Compound & Case & Theory & Remark & Oxygen K-edge absorption threshold shift ΔE relative to the same atom in the absence of the defect [eV] & O K-edge XAS centroid shift vs. the same atom in the defect-free structure [eV] \\
\hline
amorphous oxide of Ga and Zn in the atomic ratio 5:1 & O atom (of a hydroxyl; neighbours Ga at 2.08 Å (which has 5 O), Ga at 2.10 Å (5 O), Ga at 2.14 Å (5 O); H at 0.970 Å; 0.97 Å from the defect) at interstitial H (charge +1; as a hydroxyl; nearest metals Ga at 2.5 Å, Ga at 2.5 Å, Zn at 2.5 Å, Zn at 2.5 Å and Ga at 2.6 Å) & r2SCAN with a full core hole & such values missed their lab check; a learned potential made the glass; includes a lasting rearrangement of the glass & 1.68 & 0.91 \\
amorphous In-Ga-Zn oxide (In:Ga:Zn = 1:4:1) & O atom (of a hydroxyl; neighbours Ga at 1.89 Å (which has 4 O), In at 2.35 Å (6 O), Zn at 2.38 Å (5 O); H at 0.970 Å; 0.97 Å from the defect) at interstitial H (charge +1; as a hydroxyl; nearest metals Ga at 2.4 Å, In at 2.7 Å, Ga at 3.0 Å, Zn at 3.1 Å and Ga at 3.4 Å) & r2SCAN with a full core hole & such values missed their lab check; a learned potential made the glass & 2.24 & 0.89 \\
amorphous oxide of In and Zn in the atomic ratio 2:1 & O atom (of a hydroxyl; neighbours In at 2.16 Å (which has 6 O), In at 2.17 Å (5 O), In at 2.33 Å (5 O); H at 0.990 Å; 0.99 Å from the defect) at interstitial H (charge +1; as a hydroxyl; nearest metals In at 2.6 Å, In at 2.6 Å, In at 2.7 Å, Zn at 2.8 Å and Zn at 2.9 Å) & r2SCAN with a full core hole & such values missed their lab check; a learned potential made the glass & 2.15 & 1.00 \\
amorphous InGaZnO4 of low density (4.75 g/cm³) & O atom (of a hydroxyl; neighbours Ga at 2.04 Å (which has 5 O), In at 2.26 Å (5 O), In at 2.42 Å (6 O); H at 0.976 Å; 0.98 Å from the defect) at interstitial H (charge +1; as a hydroxyl; nearest metals Ga at 2.5 Å, In at 2.8 Å, In at 2.9 Å, In at 3.0 Å and In at 3.0 Å) & r2SCAN with a full core hole & such values missed their lab check; a learned potential made the glass; includes a lasting rearrangement of the glass & 1.83 & 0.92 \\
amorphous In-Ga oxide (In:Ga = 1:2) & O atom (neighbours Ga at 2.04 Å (which has 5 O), In at 2.14 Å (5 O), In at 2.26 Å (6 O), In at 2.26 Å (5 O); 2.24 Å from the defect) at an O vacancy (charge +2; the missing O was bonded to 3 In and 1 Ga; nearest metals In at 2.3 Å, In at 2.3 Å, Ga at 2.5 Å, In at 2.9 Å and Ga at 3.6 Å) & LAK with a full core hole on r2SCAN geometries & such values missed their lab check; a learned potential made the glass; includes a lasting rearrangement of the glass & -0.07 & -0.64 \\